Calculated properties

1. Y2InTe4 [Fd-3m]: r2SCAN+rVV10 mean Bader basin volume V$_{Bader}$ of Y 16.6 Å³, mean Bader basin volume V$_{Bader}$ of In 28.1 Å³, mean Bader basin volume V$_{Bader}$ of Te 47.7 Å³
2. Pd$_{8}$In$_{2}$As [No. 123]: DFT-r2SCAN DOS at the Fermi level 0.25 per eV per atom
3. CaCo$_{2}$Ga$_{2}$B [No. 123]: DFT-r2SCAN maximum sphere-projected spin moment 0.65 μ_B, energy of the lowest competing magnetic order relative to the lowest altermagnetic order -73 meV per magnetic atom
4. FrHfCl14 [P1]: r2SCAN+rVV10 product of resistivity and electron mean free path along the least favourable axis 605 ×10⁻¹⁶ Ω m², spin polarization P of the electric current -97 %